clean (111) facet of Cu, reaction HfCp2Me2 → HfC11H13* + CH3* (HfCp2Me2 = bis(cyclopentadienyl)dimethylhafnium) at a full inhibitor layer of acetylacetone (enol) (bound by Hacac → C5H7O2* + ½ H2; 2.7 per nm²), less one molecule per cell,, lateral cell area: 1.48 nm²; r2SCAN+rVV10 (remark: not checked against measurements; a lower path may exist; from a constrained structure, not a true saddle; the inhibitors move aside, over an unknown barrier); saddle-point energy relative to the isolated reactants: -0.05 eV; activation barrier from the adsorbed state: 0.98 eV; shift of the transition-state energy by the inhibitor, inhibited less uninhibited surface, each at its best site: 0.28 eV
(0001) surface of β-Si3N4 bearing 6.0 Si-H bonds and 6.0 NH groups per square nanometer, tricarbonyl(2,3-dimethylbutadiene)ruthenium adsorbed, lateral cell area: 1.50 nm²; HSE06-D3(BJ)//r2SCAN+rVV10 (remark: not checked against measurements); adsorption energy for molecular (undissociated) adsorption, negative if favorable: -0.73 eV
bare W(110), reaction HfCl4 → HfCl3* + Cl* at a full inhibitor layer of FC6H4NH2 (bound by FC6H4NH2 → C6H5NF* + ½ H2; 2.7 per nm²), less one molecule per cell,, 1.48 nm² cell; optB88-vdW//r2SCAN+rVV10 (remark: not checked against measurements); reaction energy with the products still adsorbed, referenced to the separated reactants: -2.87 eV
amorphous Al2O3 with 7.2 OH/nm², reaction O-[C4H12NSi]* + MoO2(acac)2 → O-MoO(acac)2(O[C4H12NSi])* (MoO2(acac)2 = bis(acetylacetonato)dioxomolybdenum) at a full inhibitor layer of bis(dimethylamino)dimethylsilane (bound by SiMe2(NMe2)2 + H* → SiC4H12N* + C2H7N; 1.8 per nm²), less one molecule per cell,, lateral cell area: 1.11 nm²; HSE06-D3(BJ)//r2SCAN+rVV10 (remark: not checked against measurements; one patch of a glass that a learned potential made; the slab has a lower form); reaction energy with the products still adsorbed, referenced to the separated reactants: -1.11 eV
amorphous HfO2 with 6.7 OH/nm², reaction O-H* + Hf(MeCp)2Me(OMe) → O-Hf(MeCp)2Me* + MeOH (Hf(MeCp)2Me(OMe) = methoxo(methyl)bis(methylcyclopentadienyl)hafnium) at a full inhibitor layer of ethanol (bound by EtOH + OH* → C2H5O* + H2O; 5.9 per nm²), lateral cell area 1.19 nm², under 10 Pa of gas; transition-state theory on optB88-vdW//r2SCAN+rVV10 (remark: not checked against measurements; a surface atom is drawn up, over an unknown barrier; an unconfirmed saddle; one patch of a glass that a learned potential made; the separated products may be too high; with estimated vibrations); log10 of the net rate per site in s⁻¹ at 150 °C, ignoring competing reactions: -25.4; log10 of the net rate per site in s⁻¹ at 250 °C, ignoring competing reactions: -21.3; log10 of the net rate per site in s⁻¹ at 350 °C, ignoring competing reactions: -18.5
bare TiN(100) slab, Mo(CO)6 adsorbed on a full inhibitor layer of benzenethiol (bound by PhSH → C6H5S* + ½ H2; 2.8 per nm²), lateral cell area 1.78 nm², under 10 Pa of gas; transition-state theory on r2SCAN+rVV10 (remark: not checked against measurements; its electronic state is in doubt; with estimated vibrations); log10 θ_eq of the intact molecule at 250 °C, neglecting reactions: -8.4
clean (110) facet of Mo, reaction [C6H12BO2]* + MoO2Cl2 → Cl* + [C6H12BO2]MoO2Cl* at a full inhibitor layer of pinacolborane (bound by HBpin → BC6H12O2* + ½ H2; 2.6 per nm²), lateral cell area 1.54 nm², under 10 Pa of gas; transition-state theory on rev-vdW-DF2//r2SCAN+rVV10 (remark: not checked against measurements; from a constrained structure, not a true saddle; its electronic state is in doubt; the adsorbed precursor is ionized, so this holds only at about one per cell; the top may be a constrained point on the way into the layer; with estimated vibrations); log10 of the net rate per site in s⁻¹ at 250 °C, ignoring competing reactions: -6.4; log10 of the net rate per site in s⁻¹ at 400 °C, ignoring competing reactions: -5.1; log10 of the net rate per site in s⁻¹ at 550 °C, ignoring competing reactions: -4.2
non-crystalline SiO2 (OH coverage 4.1 nm⁻²) carrying the adduct of O-H* + Ru(cymene)(chd) → O-Ru(cymene)(chd·H)*, reaction Ru(cymene)(chd·H)* + H2 → RuH(cymene)* + chd·H2, lateral cell area 1.45 nm², under 10 Pa of gas; transition-state theory on ωB97M-V//r2SCAN+rVV10 (remark: not checked against measurements; a higher saddle may lie on the way; a lower path may exist; a structure isn't fully relaxed; one patch of a glass that a learned potential made; the precursor's own reaction is doubtful; the slab has a lower form; with estimated vibrations); log10 of the net rate per site in s⁻¹ at 150 °C, ignoring competing reactions: -13.8; log10 of the net rate per site in s⁻¹ at 250 °C, ignoring competing reactions: -10.6; log10 of the net rate per site in s⁻¹ at 350 °C, ignoring competing reactions: -8.5; log10 of the net rate per site in s⁻¹ at 450 °C, ignoring competing reactions: -6.9
Si0.5Ge0.5(100)-(2×1):H (1 H per dimer atom), reaction Si-H* + Hf(NMe2)4 → Si-NMe2* + HfH(NMe2)3 (Hf(NMe2)4 = tetrakis(dimethylamido)hafnium), lateral cell area 1.22 nm², under 10 Pa of gas; transition-state theory on ωB97M-V//r2SCAN+rVV10 (remark: r2SCAN+rVV10 missed its lab check on sticking probabilities; an approximate top, which may be no true saddle; one random arrangement of the alloy; with estimated vibrations); log10 of the net rate per site in s⁻¹ at 150 °C, ignoring competing reactions: -4.6; log10 of the net rate per site in s⁻¹ at 250 °C, ignoring competing reactions: -4.5; log10 of the net rate per site in s⁻¹ at 350 °C, ignoring competing reactions: -4.4; log10 of the net rate per site in s⁻¹ at 450 °C, ignoring competing reactions: -4.3
amorphous MoO3 with 4.1 OH per nm² (a model of molybdenum's native oxide), reaction Ru(EtCp)(NC4H4) → C11H12NRu* + H* (by C-H scission; Ru(EtCp)(NC4H4) = (ethylcyclopentadienyl)(pyrrolyl)ruthenium), 1.46 nm² cell, gas at 10 Pa; transition-state theory on r2SCAN+rVV10 (remark: this method missed its lab check on sticking probabilities; an upper limit; from a constrained structure, not a true saddle; its electronic state is in doubt; one patch of a glass that a learned potential made; with estimated vibrations); log10 of the net rate per site in s⁻¹ at 150 °C, ignoring competing reactions: -20.6; log10 of the net rate per site in s⁻¹ at 250 °C, ignoring competing reactions: -15.5; log10 of the net rate per site in s⁻¹ at 350 °C, ignoring competing reactions: -13.2; log10 of the net rate per site in s⁻¹ at 450 °C, ignoring competing reactions: -11.6
hydroxylated ZrO2(-111) in the monoclinic phase, with 4.5 bridging OH/nm², reaction O-H* + Ru(tmm)(CO)3 → O-Ru(CO)3(tmm·H)* (Ru(tmm)(CO)3 = tricarbonyl(trimethylenemethane)ruthenium) at a full inhibitor layer of ethanol (bound by EtOH + OH* → C2H5O* + H2O; 4.5 per nm²), less one molecule per cell,, lateral cell area: 1.33 nm²; r2SCAN+rVV10 (remark: not checked against measurements; other bonds change too); reaction energy with the products still adsorbed, referenced to the separated reactants: -1.04 eV
disordered RuO2 layer on Ru(0001), with 3.8 OH per nm² (a model of ruthenium's native oxide), reaction O-H* + Ru(EtCp)2 → O-Ru(EtCp)* + EtCpH (Ru(EtCp)2 = bis(ethylcyclopentadienyl)ruthenium) at a full inhibitor layer of pyridine (bound by pyridine → pyridine*; 1.9 per nm²), 1.57 nm² cell, gas at 10 Pa; transition-state theory on rev-vdW-DF2//r2SCAN+rVV10 (remark: not checked against measurements; an unconfirmed saddle; its electronic state is in doubt; one patch of a glass that a learned potential made; the reference layer relaxed to a lower form; with estimated vibrations); log10 of the rate constant from the adsorbed state in s⁻¹ at 250 °C: -4.0